First-principles data

Crystal	Symmetry	System	Method	Remark	Result	experiment
TaTiPtSe6	Cm, #8	at a pressure of 2 GPa	r2SCAN+rVV10	-	density of states within about 0.2 eV of the Fermi level 0.509 states/eV per atom	-
TiCo4Pt	F-43m	-0.5% biaxial strain in the (111) plane	GGA-PBEsol	-	density of states within about 0.2 eV of the Fermi level 1.513 states/eV per atom; spin polarisation near the Fermi level -70.06 %; largest spin moment on one atom 1.424 μB; magnetocrystalline anisotropy (positive for an easy axis) 0.036 meV/atom; magnetocrystalline anisotropy per volume (positive for an easy axis) 0.483 MJ/m³; orbital moment of the most magnetic element 0.050 μB	-
Pd5Co2Sn	I4/mmm, #139	-	GGA-PBEsol	-	density of states within about 0.2 eV of the Fermi level 0.939 states/eV per atom; spin polarisation near the Fermi level -66.74 %; shear modulus (Hill average) 68.06 GPa; Young's modulus (Hill average) 182.5 GPa; elastic constant C11 261.8 GPa; elastic constant C12 153.1 GPa	-
MgSc3O	Cmmm, #65	-	optB86b-vdW	-	density of states within about 0.2 eV of the Fermi level 0.633 states/eV per atom	-
FeCoPt	P63/mmc, #194	at a pressure of 1.5 GPa	GGA-PBEsol	-	density of states within about 0.2 eV of the Fermi level 0.521 states/eV per atom; spin polarisation near the Fermi level -49.20 %; largest spin moment on one atom 2.770 μB; magnetocrystalline anisotropy (positive for an easy axis) -2.706 meV/atom; magnetocrystalline anisotropy per volume (positive for an easy axis) -35.03 MJ/m³; orbital moment of the most magnetic element 0.057 μB	-
AuAgPd2In2	P3m1, #156	-	DFT-LDA	-	density of states within about 0.2 eV of the Fermi level 0.395 states/eV per atom	-
Ta4FeZn	P4/mmm, #123	-	GGA-PBEsol	-	density of states within about 0.2 eV of the Fermi level 0.945 states/eV per atom	-
Mn2CoGe	F-43m, #216	-	r2SCAN meta-GGA	doubtful: the run may have ended in a false, metastable or unconverged electronic or spin state	density of states within about 0.2 eV of the Fermi level 0.440 states/eV per atom; mean Fermi velocity 4.307 10⁵ m/s; spin polarisation near the Fermi level -16.42 %; largest spin moment on one atom 3.853 μB	-
B2 CoFe	Pm-3m	+1.6% uniaxial strain along [001], other dimensions held	HSE12s	-	density of states within about 0.2 eV of the Fermi level 0.118 states/eV per atom; spin polarisation near the Fermi level 95.61 %; largest spin moment on one atom 3.460 μB	unstrained CoFe (Pm-3m): ordered moment = 2.9 μB (for Fe, ordered alloy, neutron diffraction and magnetometer)
HfZrSe2Te2	C2/m, #12	-	OFR2	-	density of states within about 0.2 eV of the Fermi level 0.118 states/eV per atom	-
Ti3S4Te2	P-3m1, #164	biaxial ε∥ = -2.25%, (0001) plane	r2SCAN meta-GGA	-	density of states within about 0.2 eV of the Fermi level 0.359 states/eV per atom	-
Gd2CuO4	I4/mmm, #139	at a pressure of 2 GPa	GGA-PBEsol	-	density of states within about 0.2 eV of the Fermi level 0.114 states/eV per atom; spin polarisation near the Fermi level 14.66 %; largest spin moment on one atom 6.771 μB	-